transition-state theory on r2SCAN+rVV10 run on amorphous Si3N4, surface groups: 4.3 NH2/nm² + 4.3 NH/nm², reaction N-H* + MoCl5 → N-MoCl4* + HCl at a full inhibitor layer of methanesulfonic acid (bound by MeSO3H + NH2* → CH3SO3* + NH3; 3.4 per nm²), less one molecule per cell,, surface cell area 1.16 nm², p = 10 Pa (remark: not checked against measurements; its edge-sharing tetrahedra may be unusually reactive; one patch of a glass that a learned potential made; the slab has a lower form; with estimated vibrations) finished: log10(net TOF / s⁻¹) at 250 °C, without competing reactions = -1.2, log10(net TOF / s⁻¹) at 400 °C, without competing reactions = -0.6, log10(net TOF / s⁻¹) at 550 °C, without competing reactions = -0.2